Calculations on amorphous (Al₂O₃)₀.₃₇(MgO)₀.₃₈₄(SiO₂)₀.₂₄₇ with DFT-r2SCAN (remark: a learned potential made the glass) yield a static dielectric constant of 8.41.
With DFT-r2SCAN, we obtain for amorphous (HfO₂)₀.₅₆₂(MgO)₀.₂₀₅(La₂O₃)₀.₀₈₁(SrO)₀.₁₅₁ (remark: a learned potential made the glass) a static dielectric constant of 18.2.
With DFT-r2SCAN, we obtain for amorphous (Al₂O₃)₀.₂₄₂(HfO₂)₀.₄₁(ZrO₂)₀.₃₄₈ (remark: a learned potential made the glass) a static dielectric constant of 16.1.
With DFT-r2SCAN, we obtain for amorphous Ge₂₁As₅Se₇₄ (at.%) (remark: a learned potential made the glass) a static dielectric constant of 8.18.
Calculations on amorphous Si₆₇B₅N₁₈O₁₀ (at.%, 2.483 g/cm3) with DFT-r2SCAN (remark: a learned potential made the glass) yield a static dielectric constant of 13.4.
Calculations on amorphous (ZnO)₀.₇₇₃(In₂O₃)₀.₁₃₆(GeO₂)₀.₀₉₁ with DFT-r2SCAN (remark: a learned potential made the glass) yield a static dielectric constant of 12.8.
Calculations on amorphous (SnO₂)₀.₆₃₃(In₂O₃)₀.₁₁₁(SiO₂)₀.₁₅₆(ZnO)₀.₁ with DFT-r2SCAN (remark: a learned potential made the glass) yield a static dielectric constant of 13.0.
With DFT-r2SCAN, we obtain for amorphous Ge₃₃Te₃₅Se₃₂ (at.%) (remark: a learned potential made the glass) a static dielectric constant of 16.7.